Simulation summary

Within r²SCAN, Na3Sm2B3O9 (C2) is found to have an average volume per atom of 11.6 Å³ per atom.
Ba3WO6 (R-3) was studied in r²SCAN (remark: without LO-TO splitting), where its highest Γ-point phonon frequency equals 793 cm-1.